DFT results

According to r2SCAN+rVV10, Lu:Hf0.5Zr0.5O2 in the antipolar Pbca phase, 6.25 cation% Lu, with compensating V_O on 1.56% of O sites (epitaxial constraint: polar phase (111), biaxial strain -2%, orientation of lowest energy for this phase, 1 SQS, Hf15Zr15Lu2O63) has an effective coordination number of lutetium of 6.4, an average length of bonds to Lu of 2.198 Å, an effective coordination number of hafnium of 6.8, an average length of bonds to Hf of 2.119 Å, an effective coordination number of zirconium of 6.7 and an average length of bonds to Zr of 2.131 Å. At the r2SCAN+rVV10 level, anatase-phase TiO2 with 1 Lu substituted for Ti and 1 H inserted interstitially in a cell of 16 formula units (min-energy config. found, stress = 0, SG Pm) (remark: not checked against measurements) shows a Lu effective coordination number of 5.9, a maximum displacement of lutetium atoms from their ideal sites of 0.02 Å, a maximum displacement of oxygen atoms from their ideal sites of 0.49 Å, a mean H–X distance (X = bonded atom) of 0.974 Å, a shortest H bond length of 0.974 Å and a H effective coordination number of 1.